DFT results

Pd6CoFe [#123], (001) plane strained biaxially by -1.5%; r2SCAN; calculated band gap 0.00 eV
LaCsSeTe [#160]; r2SCAN; calculated band gap 2.07 eV
Pt4CuAl3 [Pmmm], at 1.5 GPa; r2SCAN; calculated band gap 0.00 eV
chlorothiazide form I (C7H6ClN3O4S2), (001) plane strained biaxially by +1%; rVV10 (remark: doubtful: the cell isn't fully relaxed); calculated band gap 3.30 eV
epsilon-Co [#213], (110) plane strained biaxially by -4.5%; HSE06; calculated band gap 0.00 eV; vs measured: unstrained Co (P63/mmc): band gap 0 eV (a metal, no gap)
ZnInAsS [R3m]; B1WC; calculated band gap 0.86 eV
Al3In4P5As2 [#160], +3% axial strain along [11-20] at fixed cross-section; PBEsol; calculated band gap 0.63 eV
C14H6Br2O2 [#2]; rVV10; calculated band gap 1.22 eV
Bi3NiRh4Sr2 [#115], lattice fixed to that of Sr2Rh4NiSb3; PBEsol; calculated band gap 0.00 eV
PbMgSeTe [P4mm]; HSE06; calculated band gap 0.00 eV
Bi5SbS4Te5 [#156]; HSE06+D3; calculated band gap 0.55 eV
Sn7Ge4C [#156]; HSE06; calculated band gap 0.00 eV